Calculated properties

Calculations on a Zn atom (bonded to 4 O at 1.97 to 2.03 Å) in amorphous InGaZnO4 (cooled at 3 K/ps) (defect-free, quenched sample 5) with r²SCAN (remark: such values missed their lab check; a learned potential made the glass) yield a quadrupole coupling C_Q of ⁶⁷Zn of 27.9 MHz and a field-gradient asymmetry η of 0.34.
With r²SCAN, we obtain for a substrate-free layer, 1.05 nm thick, parallel to the (110) plane of rhodium aluminide (RhAl) (Pm-3m, #221) (5 atomic layers, with 8 O atoms/nm² adsorbed in an ordered layer on the top face) a density of states at the Fermi level (per atom of the conductor) of 0.351 states/(eV atom).
With r2SCAN on HSE06 geometries, we obtain for a Cu–F defect pair (Cu_Zn–F_O) in zincite (zinc monoxide) (charge +1, spin 1/2, about Cs symmetry, nucleus: Cu with 3 O at 1.87 to 1.90 Å, part of the defect and with the most spin) (remark: transition-metal guests' couplings missed their lab check; much of the isotropic part may be the PAW potential's error; the orbital term is left out, and may be large) an isotropic ⁶³Cu hyperfine coupling a of -226 MHz.
With PBE0-D3(BJ)//ωB97X-D3(BJ), we obtain for the gas-phase dissociative ionization e⁻ + IrCp(SMe2) → Ir(SMe2) + Cp⁺ + 2 e⁻ (remark: not checked against measurements; a ground state's spin is unsure) a thermochemical threshold energy at 0 K of 11.73 eV.
Calculations on monolayer GeSe in the SnS structure (at -1% biaxial strain, relaxed from a polar start) with GGA-PBEsol (remark: not checked against measurements) yield a 2D stress along the armchair axis (positive if tensile) of -0.63 N/m and a 2D stress along the zigzag axis (positive if tensile) of -0.88 N/m.
Calculations on the reaction O-H* + Hf(NMe2)4 → O-Hf(NMe2)3* + HNMe2 (Hf(NMe2)4 = tetrakis(dimethylamido)hafnium) at a full inhibitor layer of bis(dimethylamino)dimethylsilane (bound by SiMe2(NMe2)2 + H* → SiC4H12N* + C2H7N; 2.3 per nm²) on hydroxylated m-ZrO2(-111), bridging OH coverage 4.5 nm⁻² (1.33 nm² cell, gas at 10 Pa) with transition-state theory on r2SCAN+rVV10 (remark: not checked against measurements; from a constrained structure, not a true saddle; the reference layer relaxed to a lower form; with estimated vibrations) yield a log10 of the prefactor of the reaction from the adsorbed state in s⁻¹ (250 °C) of 7.1 and a log10 of the rate constant of the reaction from the adsorbed state in s⁻¹ (250 °C) of -43.0.
Calculations on an O atom (bonded to H and C) of gaseous phenol (isolated molecule) with r2SCAN ΔSCF on r2SCAN+rVV10 geometries yield a core-level O 1s binding energy (from the vacuum level, calibrated to one measured line) of 539.34 eV, a core-level O 1s binding-energy shift (relative to O bonded to 2 H in gaseous H2O) of -0.56 eV, an initial-state part of the O 1s shift (relative to O bonded to 2 H in gaseous H2O) of 0.86 eV and a final-state (screening) part of the O 1s shift (relative to O bonded to 2 H in gaseous H2O) of -1.42 eV.
With r2SCAN with semicore states, we obtain for a Zn atom (bonded to 4 O at 1.92 to 2.04 Å) in a-InGaZnO (In:Ga:Zn = 1:2:1) (defect-free, quenched sample 4) (remark: such values missed their lab check; a learned potential made the glass) a quadrupole coupling C_Q of ⁶⁷Zn of 27.8 MHz.
Calculations on the surface reaction IrH(PF3)3(a) → IrH(PF3)2(a) + PF3(a) over Si-terminated IrSi(011) (axes b < a < c) with rev-vdW-DF2 yield a Ir-P distance in the transition state (breaking bond) of 3.04 Å, a magnitude of the transition state's imaginary frequency (rigid slab) of 76 cm-1, a net Bader charge on the adsorbate in the transition state of -0.42 e and a zero-point correction to the forward barrier of -0.03 eV.
With rev-vdW-DF2, we obtain for the reaction 15/4 [AlH(CH3)2]2(g) + TiI4(g) → Al3Ti(s) + 4 Al(CH3)2I(g) + 1/2 AlH2(CH3)(g) + 13/2 CH4(g) (remark: this method missed its lab check, putting depositions too far uphill) an electronic reaction energy of -2.88 eV, a reaction free energy with each gas at 1 bar (200 °C) of -6.33 eV, a reaction free energy with each gas at 1 bar (300 °C) of -7.10 eV and a reaction free energy with each gas at 1 bar (400 °C) of -7.84 eV.
With r²SCAN, we obtain for silicon substituted for aluminum at the coincidence-site-lattice (CSL) interface of NiAl(110) and Ru(0001) (one solute atom per 0.93 nm², matched at 8:15 surface cells, rotated by 30°, Ru strained by -0.2% and -2.2%) (remark: not checked against measurements; an idealized interface, with no sites tried inside the Ru) a segregation energy from a substitutional site in bulk NiAl (negative if bound) (most stable site) of -0.23 eV.
With r²SCAN, we obtain for an H atom (neighbours In at 2.25 Å (which has 4 O); nearest O at 2.32 and 2.63 Å) with the most spin in its sphere at interstitial H (charge 0; as H on metal; nearest metals In at 2.2 Å, Ga at 2.7 Å, Ga at 2.9 Å, Zn at 3.0 Å and Zn at 3.0 Å) in amorphous In-Ga-Zn oxide (In:Ga:Zn = 1:3:2) (remark: a learned potential made the glass; this form is never the stable one in HSE06) a net s spin on the atom (in its PAW sphere) of 0.321 electrons.
With LC-ωPBE-D3(BJ)/SMD//B3LYP-D4, we obtain for HBr attack on a GaCl2(H2O)-AsH2 cluster representing GaAs with Ga–As bond rupture in aqueous medium (3 further explicit waters, etchant at 1 mol/L, its parts already together, a path on which the metal first binds the new group) (remark: this method missed its lab check; includes the metal's uptake of water; the metal may hold too few waters) a Gibbs energy of the reactant complex relative to the separated reactants (25 °C) of 6.1 kJ/mol, a Gibbs energy of the first transition state relative to the separated reactants (H transfer, 25 °C) of 29.8 kJ/mol, a Gibbs energy of the first intermediate relative to the separated reactants (with the bond whole and no new group other than water on the metal, 25 °C) of -4.4 kJ/mol, a Gibbs energy of the second transition state relative to the separated reactants (Ga-Br forms, 25 °C) of 19.8 kJ/mol, a Gibbs energy of the second intermediate relative to the separated reactants (with the bond whole and a new group other than water on the metal, 25 °C) of -10.1 kJ/mol and a Gibbs energy of the product complex relative to the separated reactants (25 °C) of -28.3 kJ/mol.
With r2SCAN+rVV10, we obtain for a freestanding AlN thin film with (10-10) orientation and 6 cation layers derived from the wurtzite structure (P63mc) (2×1 cell, with 3 HF taken up on each face per 31 Å² cell) (remark: the same calculation in HSE06 missed its lab check; some molecules are loosely bound and turn easily; sensitive to the arrangement of H; the k-mesh can miss a band edge) an ionisation energy (from the bulk band edge, mean of both faces) of 8.50 eV.
Calculations on Mo(CH2CHCH2)Cp(CO)2 adsorbed on Mo(110) precovered with 4.6 H per nm² (1.75 nm² cell) with optB88-vdW//rev-vdW-DF2 (remark: the same calculation in rev-vdW-DF2 missed its lab check on clean surfaces; a bond is so stretched that an adsorbate may be little more than its pieces; an adsorbed state may be short-lived) yield an adsorption energy (negative if bound) of -4.77 eV.
Calculations on a Ga vacancy near the interface of Al2O3 on GaN(0001) (6.1 Å into the GaN from interface 1, the Ga face, (0001), of GaN against Al2O3, at a site bonded to 4 N) with HSE (remark: one site in one model; this method missed its lab check) yield an isotropic N-14 hyperfine coupling of the atom with the most spin (charge state -2) of 39.4 MHz.
With B3LYP-D4/C-PCM, we obtain for the second intermediate in the cleavage of the Si–Sn bond of the SiGeSn cluster model SiH3-SnH3 by OH⁻ in aqueous solution (3 further explicit waters, etchant at 1 mol/L, associative path; at this point: with the bond broken and a new group on the center) a Si-Sn distance (bond to the leaving group) of 6.885 Å, a Si-O distance (new bond) of 1.653 Å and an angle between the new bond and the bond to the leaving group of 9 degrees.
With HSE, we obtain for a Ti interstitial (Ti_i) in baddeleyite-type hafnium(IV) oxide (net spin 1 μB at charge +3 and 0 μB at charge +2) (remark: the spin is unsure; such values missed their lab check) a relaxation energy (charge +3, from the geometry of charge +2) of 0.93 eV, a Huang Rhys factor (charge +3, from the geometry of charge +2) of 27, an effective phonon energy (charge +3, along the +3/+2 configuration coordinate) of 27 meV, a relaxation energy (charge +2, from the geometry of charge +3) of 0.97 eV, a Huang Rhys factor (charge +2, from the geometry of charge +3) of 30 and an effective phonon energy (charge +2, along the +3/+2 configuration coordinate) of 26 meV.
Calculations on the reaction Si-C + HF → Si-F + H-C of one molecule with one Si-C bond in hydrogenated amorphous silicon carbonitride (SiCN:H) with 21% H (modelled as Si46N32C26H28) (at one 1.96 Å bond picked for a low transition state, with the attacked Si bonded to 1 N and 3 C, and the leaving C to 4 Si at angles of 85°, 110° and 132° to the bond) with r2SCAN+rVV10 (remark: this method missed its lab check on reaction energies; the glass is a bond-switching model; this glass's gap and easiest reactions may be those of defects) yield a reaction energy (from the free gas and the empty glass, negative if favourable) of -0.95 eV.
With ωB97M-V/C-PCM//B3LYP-D4, we obtain for the aqueous cleavage of the B-N bond of B(OH)2-NHBH2 (a cluster model of boron nitride) by acid hydrolysis with H3O⁺ (3 further explicit waters, etchant at 1 mol/L, associative path) (remark: this method missed its lab check; in ωB97M-V/SMD it lies below a neighboring minimum, so is no barrier from that side; probably too high, as the hydronium must stay beside the bond) a Gibbs energy of the third transition state relative to the separated reactants (B-N breaks and H transfer, 25 °C) of 77.0 kJ/mol.
With r²SCAN, we obtain for monoclinic HfO2, space group P21/c, doped with erbium (12.5% of cation sites) and containing 3.12% compensating oxygen vacancies (stress-free, one quasi-random Hf28Er4O62 cell) (remark: not checked against measurements) an energy relative to the polar Pca21 phase of -36.3 meV per formula unit.
With LAK + Boltzmann transport with a constant mean free path, we obtain for Pd2Zn (Pnma, #62) (r2SCAN structure, axes b < a < c) (remark: not checked against measurements) a transverse orbital magnetoresistance Δρ/ρ (averaged over three axes, with field times mean free path at 100 T nm) of 2.8 %, a transverse orbital magnetoresistance Δρ/ρ (averaged over three axes, with field times mean free path at 1000 T nm) of 50 %, a longitudinal orbital magnetoresistance Δρ/ρ (averaged over three axes, with field times mean free path at 100 T nm) of 0.86 % and a longitudinal orbital magnetoresistance Δρ/ρ (averaged over three axes, with field times mean free path at 1000 T nm) of 13 %.
Calculations on gaseous InMe(tBu) (name: (tert-butyl)(methyl)indium) with ωB97M-V//ωB97X-D3(BJ) yield a In 5p share of the extra electron's orbital in the relaxed anion of 38 %, a In 5s share of the extra electron's orbital in the relaxed anion of 26 %, a C 2p share of the extra electron's orbital in the relaxed anion of 21 %, a H 1s share of the extra electron's orbital in the relaxed anion of 6 %, a share of the extra electron's orbital in the relaxed anion that lies outside the free atoms' occupied shells of 5 % and a root-mean-square radius of the extra electron's orbital in the relaxed anion of 2.4 Å.
Calculations on an isolated pair of neutral Rb and Pt atoms (lowest electronic state found, relative to the separate atoms) with scalar-relativistic PBE0 (remark: not checked against measurements) yield an interaction energy (0.35 Å apart) of 9800.5 eV, an interaction energy (0.4 Å apart) of 6753.1 eV, an interaction energy (0.45 Å apart) of 4754.7 eV, an interaction energy (0.5 Å apart) of 3373.8 eV, an interaction energy (0.6 Å apart) of 1795.7 eV and an interaction energy (0.7 Å apart) of 1036.7 eV.